formula	space group	functional	result
La$_{8}$Sb$_{5}$Se	I$\bar{4}$, No. 82	r2SCAN+rVV10	La 5d PDOS per atom integrated over occupied states 2.2; La 5d-band center vs. E$_{F}$ (occupied states) -2.06 eV; La 4f PDOS per atom integrated over occupied states 0.2; La 4f-band center vs. E$_{F}$ (occupied states) -1.69 eV; Sb 5s PDOS per atom integrated over occupied states 1.5; Sb 5s-band center vs. E$_{F}$ (occupied states) -9.26 eV
Cl$_{6}$HITc	P1, No. 1	r2SCAN+rVV10	Tc 4d PDOS per atom integrated over occupied states 5.2; normalized first moment of the occupied Tc 4d projected density of states about the VBM -3.06 eV; H 1s PDOS per atom integrated over occupied states 0.5; normalized first moment of the occupied H 1s projected density of states about the VBM -6.65 eV; I 5p PDOS per atom integrated over occupied states 4.7; normalized first moment of the occupied I 5p projected density of states about the VBM -1.14 eV
CeK$_{3}$Se$_{8}$Y$_{3}$	R$\bar{3}$m, No. 166	r2SCAN+rVV10	K 3p PDOS per atom integrated over occupied states 6.0; normalized first moment of the occupied K 3p projected density of states about the VBM -12.96 eV; Ce 5d PDOS per atom integrated over occupied states 2.1; Ce 4f PDOS per atom integrated over occupied states 1.0; normalized first moment of the occupied Ce 4f projected density of states about the VBM -0.52 eV; Y 4d PDOS per atom integrated over occupied states 1.7
Hf2O(AsO4)2	C2/m	r²SCAN	Hf 5d PDOS per atom integrated over occupied states 1.7; normalized first moment of the occupied Hf 5d projected density of states about the VBM -3.19 eV; As 4s PDOS per atom integrated over occupied states 0.5; normalized first moment of the occupied As 4s projected density of states about the VBM -8.33 eV; As 4p PDOS per atom integrated over occupied states 1.1; normalized first moment of the occupied As 4p projected density of states about the VBM -4.65 eV
CrGaO$_{6}$Ti	P4$_{2}$nm, No. 102	r2SCAN+U	Ti 3d PDOS per atom integrated over occupied states 1.8; normalized first moment of the occupied Ti 3d projected density of states about the VBM -3.85 eV; O 2p PDOS per atom integrated over occupied states 4.8; normalized first moment of the occupied O 2p projected density of states about the VBM -3.19 eV
Dy$_{2}$O$_{2}$Te	I4/mmm, No. 139	r²SCAN	Te 5p PDOS per atom integrated over occupied states 4.7; normalized first moment of the occupied Te 5p projected density of states about the VBM -2.04 eV
AcK$_{2}$LaTe$_{4}$	P2/m, No. 10	r2SCAN+rVV10	Ac 5f PDOS per atom integrated over occupied states 0.4; normalized first moment of the occupied Ac 5f projected density of states about the VBM -1.78 eV; Te 5s PDOS per atom integrated over occupied states 1.7; normalized first moment of the occupied Te 5s projected density of states about the VBM -9.51 eV; Te 5p PDOS per atom integrated over occupied states 4.8; normalized first moment of the occupied Te 5p projected density of states about the VBM -1.12 eV
MgNbNi$_{4}$	F$\bar{4}$3m, No. 216	r²SCAN	Nb 4d PDOS per atom integrated over occupied states 4.5; Nb 4d-band center vs. E$_{F}$ (occupied states) -2.93 eV; Ni 3d PDOS per atom integrated over occupied states 8.9; Ni 3d-band center vs. E$_{F}$ (occupied states) -2.34 eV
MnMo$_{2}$V$_{6}$	C2/m, No. 12	r²SCAN	V 3d PDOS per atom integrated over occupied states 3.9; V 3d-band center vs. E$_{F}$ (occupied states) -1.52 eV; Mo 4d PDOS per atom integrated over occupied states 5.5; Mo 4d-band center vs. E$_{F}$ (occupied states) -2.33 eV; Mn 3d PDOS per atom integrated over occupied states 5.8; Mn 3d-band center vs. E$_{F}$ (occupied states) -2.03 eV
Cl$_{4}$CsKRb$_{2}$	P2/m, No. 10	r2SCAN+rVV10	Cl 3p PDOS per atom integrated over occupied states 5.8; normalized first moment of the occupied Cl 3p projected density of states about the VBM -0.38 eV
Mg6Cd2Ga	P-62m	r²SCAN	Cd 4d PDOS per atom integrated over occupied states 10; Cd 4d-band center vs. E$_{F}$ (occupied states) -9.39 eV; Ga 4s PDOS per atom integrated over occupied states 1.7; Ga 4s-band center vs. E$_{F}$ (occupied states) -6.36 eV; Ga 4p PDOS per atom integrated over occupied states 3.6; Ga 4p-band center vs. E$_{F}$ (occupied states) -2.67 eV
AsLaRh	I4$_{1}$md, No. 109	r²SCAN	La 5d PDOS per atom integrated over occupied states 2.0; La 5d-band center vs. E$_{F}$ (occupied states) -2.56 eV; La 4f PDOS per atom integrated over occupied states 0.2; La 4f-band center vs. E$_{F}$ (occupied states) -1.66 eV; Rh 4d PDOS per atom integrated over occupied states 8.4; Rh 4d-band center vs. E$_{F}$ (occupied states) -2.28 eV
GaMoZr$_{2}$	P4/mmm, No. 123	r²SCAN	Ga 4p PDOS per atom integrated over occupied states 2.4; Ga 4p-band center vs. E$_{F}$ (occupied states) -2.22 eV
LaFe2Al9	I41/amd	r²SCAN	La 5d PDOS per atom integrated over occupied states 2.3; La 5d-band center vs. E$_{F}$ (occupied states) -2.69 eV; La 4f PDOS per atom integrated over occupied states 0.2; La 4f-band center vs. E$_{F}$ (occupied states) -1.48 eV; Fe 3d PDOS per atom integrated over occupied states 7.1; Fe 3d-band center vs. E$_{F}$ (occupied states) -1.90 eV
As$_{4}$Se$_{8}$Si	F$\bar{4}$3m, No. 216	r2SCAN+rVV10	Si 3p PDOS per atom integrated over occupied states 2.3; As 4s PDOS per atom integrated over occupied states 1.9; normalized first moment of the occupied As 4s projected density of states about the VBM -10.24 eV; As 4p PDOS per atom integrated over occupied states 2.7; Se 4p PDOS per atom integrated over occupied states 4.3; normalized first moment of the occupied Se 4p projected density of states about the VBM -2.81 eV
CoAsTe	P21/c	r²SCAN	Te 5s PDOS per atom integrated over occupied states 1.8; Te 5s-band center vs. E$_{F}$ (occupied states) -12.25 eV; Te 5p PDOS per atom integrated over occupied states 4.1; Te 5p-band center vs. E$_{F}$ (occupied states) -4.16 eV